cubic Sc2RuAl in Fm-3m, no. 225 | PET-OMAD-S (machine-learned potential) | longitudinal acoustic velocity (polycrystalline average): 5.593 km/s | vt (polycrystal): 2.710 km/s | ΘD (elastic): 351.2 K